- CaCu₄In (F-43m, #216), Ca-site Ti, 1 of 4 replaced: SevenNet-l3i5 (machine-learned potential) substitution energy E_sub 0.42 eV
- BaPtSi₃ (I4mm, #107), neutral vacancy on the Pt sublattice, 25-atom cell, μi = μi(pure element): r2SCAN formation energy E_f 3.36 eV
- L21 HfNi₂Sn: BEEF-vdW average DOS within approximately ±0.4 eV of the Fermi level 0.567 states/eV per atom
- (110)-oriented Cu₂In₄Sr₃ surface (C2/m, #12), slab thickness = 12.9 Å: AM05 (remark: doubtful: the cells may differ in a second way, such as a distortion that only some of them made, so their differences needn't come from the stated change) work function 2.64 eV
- Al₄In₂N₃P₃ (P1, #1), In-site Zn (site 1 of 2), 1 of 4 replaced: r2SCAN lattice parameter a 3.454 angstrom, b-axis length 6.065 angstrom, lattice parameter c 9.276 angstrom, average of the 4 shortest interatomic distances from the doping site 2.202 angstrom, change in cell volume per atom -3.872 %
- V2Co2Zn (P4/mbm), (100) surface, 10.1 Å film: PBEsol average DOS within approximately ±0.2 eV of the Fermi level 1.032 states/eV per atom, spin polarization around the Fermi energy 17.37 %, highest spin moment of any atom 1.095 Bohr magnetons
- Cu₂Si₂Y, (100) film, roughly 8 Å in thickness, outermost Cu sites occupied by Au: HISS calculated energy band gap 0.00 eV
- C₄HfNbTi₂ (Cm, #8): HSE06 calculated energy band gap 0.00 eV
- Ge₂Ni₂TiZr (P-4m2, #115): MACE-MPA-0+D3(BJ) (machine-learned potential) Debye temperature from elastic wave velocities 433.0 K
- MnRuCoSi (F-43m): PBEsol cell volume per atom 11.7 Å3/atom
- Al₂As₃In₄P₃ (P3m1, #156), neutral P-on-Al antisite defect (site 1 of 2), simulation box of 48 atoms: r²SCAN+rVV10 (remark: doubtful) net magnetic moment of the simulation cell (spin only) 0.156 Bohr magnetons, highest spin moment of any atom 0.024 Bohr magnetons
- CaCsI₃ (R-3c, #167), neutral native I interstitial, 30-atom cell, μi = μi(pure element): r2SCAN (remark: doubtful: the cell, or its vacuum, may be too small for this result) formation energy E_f 0.95 eV
- Mn8Si (I4/mmm), (110) surface, 10.4 Å film: PBEsol (remark: doubtful) nearest-neighbor distance averaged over all atoms 2.381 angstrom, slab thickness d between the centres of the outermost atoms 8.918 angstrom, shortest interatomic contact 2.321 angstrom
- BiBrMgS₂ (C2/m, #12): vdW-DF-C09 effective mass of electrons 0.38 mₑ
- Co₂IrNi₃Rh₂ (Fmmm, #69): BEEF-vdW (remark: doubtful: it includes the strain energy of another functional's geometry) ΔEf 0.04 eV atom⁻¹
- BaCuP₃Si₂ (P2₁/m, #11), Cu-site Ni, 1 of 6 replaced: r2SCAN lattice parameter a 4.513 angstrom, b-axis length 10.20 angstrom, lattice parameter c 6.943 angstrom, change in cell volume per atom -1.277 %